DFT results

Compound & Symmetry & System & Theory & Remark & Result \\
\hline
Mg4ZnCdO6 & Pm & (001) plane strained biaxially by +0.5% & GGA-PBEsol & - & energy relative to the unstrained cell 0.509 meV/atom; mean in-plane stress, positive in tension 1.638 GPa \\
ThGeO4 & I41/amd & -3% uniaxial strain along [100] & GGA-PBEsol & - & energy relative to the unstrained cell 10.66 meV/atom; uniaxial stress, positive in tension -8.149 GPa \\
Ti6GaPb & P-6m2 & ε_[11-20] = +2%, uniaxial & GGA-PBE & - & energy relative to the unstrained cell 1.258 meV/atom; uniaxial stress, positive in tension 1.214 GPa \\
ordered W0.5Mo0.5SeTe & P-6m2 & (0001) plane strained biaxially by +2.4% & LDA (VWN) & doubtful: it includes the strain energy of another functional's geometry & energy relative to the unstrained cell 22.35 meV/atom \\
4H-silicon carbide & - & ε_[0001] = +1%, uniaxial & r²SCAN & - & energy relative to the unstrained cell 1.768 meV/atom; uniaxial stress, positive in tension 5.588 GPa \\
FeRu & Pm-3m & +2% biaxial strain in the (001) plane, other dimensions held & CHGNet 0.3.0 (machine-learned potential) & - & energy relative to the unstrained cell 7.882 meV/atom; mean in-plane stress, positive in tension 5.196 GPa \\
Pb2ZrSnO6 & Cm & +2.4% biaxial strain in the (001) plane & SevenNet-0+D3(BJ) (machine-learned potential) & - & energy relative to the unstrained cell 11.13 meV/atom; mean in-plane stress, positive in tension 4.919 GPa \\
BaCrSb2 & I4/mmm & ε_[100] = -1.2%, uniaxial & MACE-MPA-0 (machine-learned potential) & - & energy relative to the unstrained cell 0.695 meV/atom; uniaxial stress, positive in tension -0.594 GPa \\
ordered InAs0.6Sb0.4 & I-4m2 & (001) biaxial strain, ε_∥ = -2.4%, ε_⊥ = 0 & GGA-PBEsol & - & energy relative to the unstrained cell 13.03 meV/atom; mean in-plane stress, positive in tension -2.974 GPa \\
V3PdCu3Mg & P4mm & (001) plane strained biaxially by +1.2% & GGA-PBEsol & - & energy relative to the unstrained cell 1.356 meV/atom; mean in-plane stress, positive in tension 1.375 GPa \\
Ba2SrTi3O9 & P4mm & (001) plane strained biaxially by -2.4% & rigid-ion Morse (force field) & doubtful & energy relative to the unstrained cell 10.98 meV/atom; mean in-plane stress, positive in tension -6.059 GPa \\
AuIn2Sn2 & C2/c & +3.6% uniaxial strain along [001], other dimensions held & GGA-PBE & doubtful & energy relative to the unstrained cell 6.354 meV/atom \\
RhCo3 & Pmm2 & ε_[001] = -3%, uniaxial & MACE-MPA-0 (machine-learned potential) & - & energy relative to the unstrained cell 9.700 meV/atom; uniaxial stress, positive in tension -8.832 GPa \\
ordered W0.5Mo0.5S2 & - & two-dimensional (2D) nanosheet, biaxial in-plane strain ε = +3% & Stillinger-Weber (force field) & - & energy relative to the unstrained cell 21.11 meV/atom; mean in-plane stress, positive in tension 3.718 N/m \\
CdInAlO4 & R3m & ε_[0001] = +1%, uniaxial & PET-OMAD-S (machine-learned potential) & - & energy relative to the unstrained cell 0.743 meV/atom; uniaxial stress, positive in tension 1.935 GPa \\
InAlO3 & R32 & -1% biaxial strain in the (10-10) plane & SevenNet-l3i5+D3(BJ) (machine-learned potential) & - & energy relative to the unstrained cell 2.147 meV/atom; mean in-plane stress, positive in tension -3.203 GPa \\
MnAl & Pm-3m & +3% shear strain between [110] and [001] & PET-OMat-S (machine-learned potential) & - & energy relative to the unstrained cell 4.145 meV/atom; shear stress 3.529 GPa \\
GaAl3O6 & R3 & -3% uniaxial strain along [0001] & AM05 & doubtful: it includes the strain energy of another functional's geometry & energy relative to the unstrained cell 3.254 meV/atom \\
Hf2ZrS6 & - & two-dimensional (2D) nanosheet, biaxial in-plane strain ε = +1% & PET-OMat-S (machine-learned potential) & - & energy relative to the unstrained cell 2.196 meV/atom; mean in-plane stress, positive in tension 0.884 N/m \\
Ni3Ga2Sb2 & C2/m & ε_[100] = +3%, uniaxial & PET-OMat-S (machine-learned potential) & - & energy relative to the unstrained cell 5.883 meV/atom; uniaxial stress, positive in tension 3.672 GPa \\
MgZn2O3 & C2/m & +1.5% biaxial strain in the (001) plane & GGA-PBEsol & - & energy relative to the unstrained cell 4.281 meV/atom; mean in-plane stress, positive in tension 4.914 GPa \\
Ga4SbAs2P & P-42m & +3% biaxial strain in the (001) plane, other dimensions held & GFN1-xTB (tight binding) & - & energy relative to the unstrained cell 17.03 meV/atom; mean in-plane stress, positive in tension 3.419 GPa \\
ordered Ga0.5Al0.5As0.5Sb0.5 & R3m & (10-10) plane strained biaxially by -2% & PET-MAD-S 1.6 (machine-learned potential) & - & energy relative to the unstrained cell 7.553 meV/atom; mean in-plane stress, positive in tension -2.446 GPa \\
Ta6CN2 & P312 & (10-10) plane strained biaxially by -0.8% & PET-OMAD-S (machine-learned potential) & - & energy relative to the unstrained cell 2.378 meV/atom; mean in-plane stress, positive in tension -3.744 GPa \\
ordered Si0.5Sn0.5 & P63mc & ε_[1-100] = +2%, uniaxial & GGA-PBE & - & energy relative to the unstrained cell 3.241 meV/atom; uniaxial stress, positive in tension 1.837 GPa \\
BaTiO3 & Amm2 & -2% biaxial strain in the (100) plane & GGA-PBEsol & - & energy relative to the unstrained cell 7.034 meV/atom; mean in-plane stress, positive in tension -4.510 GPa \\
ordered In0.6Ga0.4As & Cm & (100) plane strained biaxially by -1% & MACE-MPA-0+D3(BJ) (machine-learned potential) & - & energy relative to the unstrained cell 1.592 meV/atom; mean in-plane stress, positive in tension -0.985 GPa \\
ordered Sc0.8In0.2N & Immm & (100) plane strained biaxially by +1.5% & PET-OMat-S+D3(BJ) (machine-learned potential) & - & energy relative to the unstrained cell 6.814 meV/atom; mean in-plane stress, positive in tension 6.254 GPa \\
Fe2CoNi2 & R-3m & (0001) plane strained biaxially by -1.5% & MACE-MPA-0 (machine-learned potential) & - & energy relative to the unstrained cell 6.225 meV/atom; mean in-plane stress, positive in tension -6.050 GPa \\
LaH2F & P6/mmm & ε_[11-20] = +1.6%, uniaxial & GGA-PBEsol & - & energy relative to the unstrained cell 1.144 meV/atom; uniaxial stress, positive in tension 1.543 GPa \\
ordered Ta0.5Nb0.5P & Imm2 & (001) plane strained biaxially by +3% & rev-vdW-DF2 & - & energy relative to the unstrained cell 33.21 meV/atom; mean in-plane stress, positive in tension 10.72 GPa \\
monoclinic lithium metatitanate & - & (100) biaxial strain, ε_∥ = +2%, ε_⊥ = 0 & PET-MAD-S 1.6 (machine-learned potential) & - & energy relative to the unstrained cell 5.445 meV/atom; mean in-plane stress, positive in tension 4.716 GPa \\